| Formula | Space group | System | Functional | Remark | E<sub>form</sub> [eV] |
|---|---|---|---|---|---|
| Mo3 S2 Se6 Ti1 | P3m1 | neutral point defect V<sub>S</sub> (site 1 of 2), 48-atom cell, from the pure elements | DFT-r2SCAN | doubtful: it includes the strain energy of another functional's geometry | 3.44 |